{"compound": "diffusion of the pair of substitutional As and a vacancy on Si sites along the Σ5 (210)[001] symmetric tilt grain boundary in diamond-cubic Si", "system": "charge 0", "method": "DD-PBE0", "remark": "not checked against measurements", "E(segregated defect) − E(same defect in bulk Si) [eV]": -1.16}